First-principles data

Cu₆Ag (C2/m) by r2SCAN meta-GGA => minimum distance between any two atoms 2.505 Å
SnSiO4 (P21/c) by DFT (PBEsol) => minimum distance between any two atoms 1.742 Å
scotlandite (PbSO₃) by DFT (PBEsol) => minimum distance between any two atoms 1.543 Å
Ga₃As₂Sb (C2) by DFT (PBEsol) => minimum distance between any two atoms 2.450 Å
NiIrGe₂ (P2₁/m) by DFT (PBEsol) => minimum distance between any two atoms 2.391 Å
AlGa₂Li₃O₆ (C2/m) by DFT-LDA => minimum distance between any two atoms 1.909 Å
Na3In2CoO6 (C2/m) by r2SCAN meta-GGA => minimum distance between any two atoms 1.980 Å
V₂Mn₂O₇ (C2/m) by DFT (PBEsol) => minimum distance between any two atoms 1.732 Å
rutile MoO₂ (P4₂/mnm), (001) slab, 4.0 Å film by DFT-LDA (remark: doubtful) => minimum distance between any two atoms 1.887 Å
chalcopyrite GaAgSe₂ (I4̄2d), (110) slab, 4.2 Å film by DFT (PBEsol) (remark: doubtful) => minimum distance between any two atoms 2.346 Å
Bi₂Sn₂Ni₃ (C2/m) by r2SCAN meta-GGA => minimum distance between any two atoms 2.612 Å
Bi₃SbSe₃Te₃ (Cm) by DFT (PBEsol) => minimum distance between any two atoms 2.818 Å
Co₄ZrCaSi₄ (C2/m) by DFT (PBEsol) => minimum distance between any two atoms 2.199 Å
Al₂CuAu (P2₁/m) by DFT (PBEsol) => minimum distance between any two atoms 2.436 Å
Bi₄AuSn₄Cu (C2) by DFT (PBE) => minimum distance between any two atoms 2.794 Å
HfTiO4 (C2/m) by DFT (PBE) => minimum distance between any two atoms 1.886 Å
Fe₂SbAsS₂ (Pc) by DFT (PBE) => minimum distance between any two atoms 2.187 Å
MnBa₂O₃ (C2/c) by DFT (PBE) (remark: not the ground state) => minimum distance between any two atoms 2.014 Å
GaAlIn₃P₅ (Cm) by DFT (PBEsol) => minimum distance between any two atoms 2.356 Å
In4AlGaAs6 (Cm) by r2SCAN meta-GGA => minimum distance between any two atoms 2.451 Å
Mn2CoNiP2 (P21/m) by DFT (PBEsol) => minimum distance between any two atoms 2.140 Å
theta-CuAl₂, (100) slab, 15.2 Å film by DFT (PBE) (remark: doubtful: the k-mesh, or the interpolation on it, may be too coarse) => minimum distance between any two atoms 2.420 Å
Pt₂STe (P2₁/m) by DFT (PBEsol) => minimum distance between any two atoms 2.304 Å
Al₂Au₂EuK (Cm) by DFT (PBE) => minimum distance between any two atoms 2.597 Å